Computed values

Formula	Space group	System	Method	Ionization energy [eV]
(11-20)-oriented HgCaI2 surface	R-3m, No. 166	film thickness 11.0 Å	PBEsol	5.33